DFT results

Crystal & Symmetry & System & Theory & Remark & Result \\
\hline
orthorhombic Y$_3$Cu$_2$ & No. 65 & (100) facet, 8.9 Å slab & MS0 & - & work function 3.1 eV \\
trigonal Ge$_2$MgSb$_7$Te$_{14}$ & No. 156 & middle impurity pair & DFT-HSE06 & doubtful: it includes the strain energy of another functional's geometry & interaction energy of the pair (negative for attraction) 0.097 eV \\